Ti8C5 (space group R-3m), neutral Ti vacancy (3-fold site), 26-atom cell by TPSS → DOS within ~0.4 eV of E_F 0.610 states/eV per atom
cubic HfAl2 (space group Fd-3m), Au-on-Al substitution (Au_{Al}), 25% Au by WC → DOS within ~0.4 eV of E_F 0.633 states/eV per atom
NbRu2Al (space group Fm-3m) by r2SCAN meta-GGA → DOS within ~0.4 eV of E_F 0.068 states/eV per atom
hexagonal HfB2, Mg-on-Hf substitution (Mg_{Hf}), 12.5% Mg by r2SCAN meta-GGA → DOS within ~0.4 eV of E_F 0.120 states/eV per atom
PdZnAl4 (space group I222), under -1.2% of biaxial strain in the (100) plane by AM05 → DOS within ~0.4 eV of E_F 0.347 states/eV per atom
Ta4C3Si (space group P63/mmc) by r2SCAN+D3(BJ) → DOS within ~0.4 eV of E_F 0.342 states/eV per atom
face-centered cubic Cu, substitutional Au impurity (Au_{Cu}), 1 in 27 by LDA (VWN) (remark: doubtful: the k-mesh, or the interpolation on it, may be too coarse) → DOS within ~0.4 eV of E_F 0.295 states/eV per atom
MoTe2, two-dimensional crystal by DFT-LDA → DOS within ~0.4 eV of E_F 0.295 states/eV per atom
MgZrRuGa (space group F-43m), Ti substituting for Zr, 1 in 8 by DFT (PBE) → DOS within ~0.4 eV of E_F 0.579 states/eV per atom
monoclinic AlBP2 (space group C2/m), S-on-P substitution (S_{P}) (next to 1 Al, 2 B and 1 P), 1 in 24 by rVV10 → DOS within ~0.4 eV of E_F 0.092 states/eV per atom
D022 NbGa3 by DFT (PBE) → DOS within ~0.4 eV of E_F 0.208 states/eV per atom
tetragonal Pt2Si by DFT (PBE) → DOS within ~0.4 eV of E_F 0.265 states/eV per atom